Simulation summary

1. cubic O$_{3}$SrTi (Pm$\bar{3}$m), Sr-site Re (Re$_{\mathrm{Sr}}$): r2SCAN with HSE06 band edges (remark: an unsure finite-size correction) ZPL of the conduction-band-to-defect transition (initial charge state +5) 1.88 eV, reorganisation energy λ for electron capture by a centre of charge +5 0.93 eV, mean phonon energy E$_{ph}$ for capture of an electron by the +5 charge state 74 meV, S (Huang–Rhys, lower bound) for e⁻ capture at q = +5 12.5, classical NMP barrier (e⁻ capture, initial charge state +5) 0.24 eV, full width at half maximum of the emission band at 300 K for electron capture at charge +5 0.66 eV
2. In-Ga-Zn oxide (amorphous, 4:1:1 metal atomic ratio), In atom (bonded to 5 O; to 6 O without the defect; 3.64 Å from the defect) at interstitial H (charge -1; as H on metal; nearest metals In at 1.8 Å, Zn at 2.0 Å, In at 2.6 Å, Ga at 3.0 Å and Ga at 3.2 Å): DFT-r2SCAN (remark: not checked against measurements; a learned potential made the glass; usually not the lowest form at this charge; without the cell's charged background, about 0.2 eV higher per unit of positive charge; with the core hole its sign may differ) In 1s XPS binding energy shift (initial-state approximation) referenced to the mean of all In sites in the defect-free film 0.20 eV, change in the atom's initial-state In 1s binding energy on introducing the defect -0.11 eV
3. neutral pyridine loss from gaseous W(CO)$_{4}$(py) upon electron attachment to give W(CO)$_{4}$⁻, py: pyridine: r2SCAN-D4//ωB97X-D3(BJ) (remark: not checked against measurements) minimum energy thermochemically required for the reaction at 0 K -0.34 eV
4. SnF$_{4}$(001), reaction Sn(OCH3)3* + F* + CH3OH(g) → Sn(OCH3)4* + HF(g) at a top Sn atom (originally bonded to 6 F), 1.65 nm² surface cell: RPBE//r2SCAN+rVV10 (remark: not checked against measurements; a state may be metastable) reaction energy ΔE for taking up the ligand 0.89 eV
5. second transition state in the aqueous oxidation of the Si-H bond of SiF3-H by peracetic acid with HF, 3 further explicit waters, etchant at 1 mol/L, its parts already together, multistep oxidation; at this point: Si-F forms and H transfer: ωB97M-V/SMD//B3LYP-D4 Si-H WBO (bond to leaving group) 0.78, central Si atomic charge (IAO) 1.75 e, net atomic charge of the leaving H from IAO population analysis -0.28 e, Wiberg index for the partially formed Si-F bond 0.24
6. near-interface O vacancy in Al$_{2}$O$_{3}$/Ge(001), 6.0 Å into the amorphous Al2O3 from interface 1, the upper (001) face of Ge against Al2O3, at a site bonded to 3 Al, Fermi level at the VBM of Ge, against O2 molecules: HISS (remark: one site in one model; includes a wider rearrangement of the stack; not checked against measurements) ΔE$_{f}$, charge state +1 5.41 eV, ΔE$_{f}$, charge state 0 7.03 eV
7. solution-phase reaction SiH$_{2}$(NH$_{2}$)(SiH$_{3}$) + H$_{2}$O → SiH$_{2}$(OH)(NH$_{2}$) + SiH$_{4}$ (solvent: water), 1 M in pure H2O, no dissociation, no explicit solvent waters: ωB97M-V/SMD//B3LYP-D4 (remark: checked against only a few measurements) free energy of reaction ΔG$_{r}$ (T = 25 °C) -116.6 kJ/mol, electronic energy change of the reaction -100.7 kJ/mol
8. hexagonal La$_{2}$O$_{3}$, Ge–Zr defect pair (Ge$_{\mathrm{La}}$–Zr$_{\mathrm{La}}$), net charge -2 e: DFT-r2SCAN (remark: such values missed their lab check) O 1s binding energy shift relative to defect-free bulk in the initial-state approximation (single atom 3.8 Å from the defect centre) -0.49 eV, O 1s binding energy shift relative to defect-free bulk in the initial-state approximation (single atom 4.0 Å from the defect centre) -0.42 eV, initial-state O 1s BE shift vs. pristine bulk (one atom at 4.1 Å from the defect center, lower-valued of 2 distinct environments there) -0.46 eV, initial-state O 1s core-level binding energy shift relative to the pristine crystal for an atom 4.1 Å from the defect center (higher value of 2 inequivalent site types at that distance) -0.40 eV, O 1s binding energy shift relative to defect-free bulk in the initial-state approximation (single atom 4.3 Å from the defect centre) 0.54 eV, O 1s binding energy shift relative to defect-free bulk in the initial-state approximation (single atom 4.4 Å from the defect centre) 0.09 eV
9. reactant complex of the gas-phase abstraction Rh(EtCp)(CO)2 + F → Rh(cyclo[C(CHCH3)CHCHCHCH])(CO)2 + HF, spin multiplicity 2: ωB97X-D3(BJ) r_C–H (bond cleaved in the reaction) 1.10 angstrom, C–H Mayer BO (bond cleaved in the reaction) 0.92, F-H bond distance (bond that forms during the reaction) 2.62 angstrom, F-H MBO (bond formed on reaction) 0.00
10. amorphous indium gallium oxide with an atomic In:Ga ratio of 1:5, O atom (neighbours Ga at 1.77 Å (which has 4 O), Ga at 1.82 Å (3 O); 2.96 Å from the defect) at an O vacancy (charge 0; the missing O was bonded to 3 Ga; nearest metals Ga at 1.5 Å, Ga at 1.5 Å, Ga at 3.4 Å, Ga at 3.7 Å and Ga at 3.7 Å): DFT-r2SCAN (remark: such values missed their lab check; a learned potential made the glass; includes a lasting rearrangement of the glass) NQCC C_Q for ¹⁷O -5.75 MHz, asymmetry parameter η of the electric field gradient tensor 0.23
11. HfZrO4 (Pc), Si on Hf's site next to interstitial O, polar orthorhombic phase, Hf and Zr in alternate (001) planes, charge +1, spin 1/2, about C1 symmetry, nucleus: Hf with 7 O at 2.02 to 2.28 Å, 3.1 Å from the atom with the most spin: r2SCAN on HSE06 geometries (remark: this charge is never the stable one) N↑ − N↓ in the atom's Voronoi cell 0.009 electrons
12. zinc-blende SZn (F$\bar{4}$3m), Cl–vacancy defect pair (Cl$_{\mathrm{S}}$–Va$_{\mathrm{Zn}}$), charge -1, atom: Zn with 3 S at 2.30 to 2.32 Å and 1 Cl at 2.44 Å, 2.4 Å from the defect: DFT-r2SCAN Zn Bader charge q (ground state) 0.98 e, Bader charge difference Δq of Zn (defective minus pristine crystal) 0.04 e
13. IrSi (Pnma), Ge on Ir's site, rich limits set by the pure elements or spontaneous vacancies, ignoring other compounds: RPBE on r2SCAN geometries (remark: not checked against measurements) heat of solution of bulk germanium at the Ir-rich limit 1.95 eV, heat of solution of bulk germanium at the Si-rich limit 0.62 eV
14. N diffusion along the Σ5 (001) twist grain boundary in fcc Rh: DFT-r2SCAN (remark: this method missed its lab check) segregation energy from the Rh lattice interior, most stable bulk site as reference (negative = stable segregation) -1.03 eV
15. Ge (Fd-3m) with Cd on 3.12% of the Ge sites (1.4×10²¹ cm⁻³), periodic array of neutral dopants, at the undoped r2SCAN lattice, no spin-orbit coupling, conduction band edge taken at L: TASK on r2SCAN geometries (remark: not checked against measurements) E$_{VBM}$ − E$_{F}$ of the pure host at equal hole concentration with a homogeneous compensating background charge 0.791 eV
16. α-quartz SiO2 (P3221), B on Si's site next to interstitial K, charge 0, atom: K with 7 O at 2.41 to 3.12 Å, 1 B at 2.81 Å and 2 Si at 2.95 to 2.99 Å, part of the defect: DFT-r2SCAN K Bader charge q (ground state) 0.84 e
17. monoclinic HfO$_{2}$ (P2$_{1}$/c), Lu–Ti defect pair (Lu$_{\mathrm{Hf}}$–Ti$_{\mathrm{Hf}}$), charge +2, spin 3/2, about C1 symmetry, nucleus: Hf with 7 O at 2.03 to 2.29 Å, 2.29 Å from the atom with the most spin: DD-PBE0 on HSE06 geometries (remark: hardly checked against measurements for such a metal; the isotropic part lacks core polarization) isotropic component of the ¹⁷⁷Hf hyperfine tensor -10.1 MHz, dipolar ¹⁷⁷Hf hyperfine coupling constant T (A∥ = a$_{iso}$ + 2T) -0.12 MHz
18. initially bare W(110), after adsorbing 4.7 N per nm², reaction N(g) → N(surface), 0.85 nm² cell: rev-vdW-DF2//r2SCAN+rVV10 (remark: r2SCAN+rVV10 missed its lab check) average reaction energy from zero to this coverage -7.14 eV
19. amorphous Ga2O3, Ga atom (bonded to 4 O at 1.84 to 1.89 Å) (the higher in coupling of 2 such), defect-free, quenched sample 7: LAK on r2SCAN geometries (remark: such values missed their lab check; a learned potential made the glass) ⁷¹Ga quadrupole coupling C_Q (eQV_zz/h) 19.7 MHz
20. orthorhombic antipolar ZrO$_{2}$ (space group No. 61, Pbca) containing strontium on 6.25% of its cation sites and charge-balancing oxygen vacancies on 3.12% of its O sites, on a (001) polar-phase template at +2% epitaxial strain, in its own energetically favored orientation, one Zr$_{30}$Sr$_{2}$O$_{62}$ quasirandom configuration: r2SCAN+rVV10 effective coordination number (ECN) of Sr 7.3, average length of bonds to Sr 2.552 angstrom, effective coordination number (ECN) of Zr 6.5, average length of bonds to Zr 2.146 angstrom, effective coordination number (ECN) of O 3.2, average length of bonds to O 2.147 angstrom
21. initially bare InP(110), after adsorbing 4.1 Br per nm², removal of one surface atom as InBr(g), 1.47 nm² cell: r2SCAN+rVV10 (remark: not checked against measurements; a rebuilt layer, which a real surface needn't reach; an upper bound) energy of removal at the most favourable site found, using surface ligands where any are needed 3.26 eV
22. CZr (Fm$\bar{3}$m), solute Sb atoms, rich limits from the elemental reference phases or the onset of spontaneous vacancy formation, neglecting secondary compound phases: RPBE on r2SCAN geometries (remark: the same calculation in r2SCAN missed its lab check) activation energy for C-vacancy-mediated diffusion at equilibrium under Zr-rich conditions, referenced to the most stable site 2.93 eV, equilibrium E$_{a}$ for C-vacancy-assisted diffusion from the ground-state site, C-rich 4.30 eV
23. 4H-SiC(0001):OH (1 OH per top Si), band of the Si-O stretch of OH bonded to Si (the lower in wavenumber of 2 such; 6 modes per cell) at the reacting site before the step O-H* + Hf(NMe2)4 → O-Hf(NMe2)3* + HNMe2, cell area 1.0 nm²: r2SCAN+rVV10 (remark: an idealized termination) mean bond distance of the stretching bonds 1.654 angstrom, Cartesian force constant of the bonded pair projected onto the bond axis 23.4 eV/Å²
24. surface step Mo(CO)₆* → Mo(CO)₅* + CO* on Si-terminated tetragonal MoSi₂(112) with a preadsorbed Mo coverage of 19.4 nm⁻², lateral cell area: 1.65 nm²: rev-vdW-DF2 (remark: this method missed its lab check on clean surfaces' barriers; only an estimate, as no saddle converged; the clean surface's value is doubtful; the top lies below the separated reactants or products) transition-state energy relative to that on the clean surface, both referenced to the gas phase -5.47 eV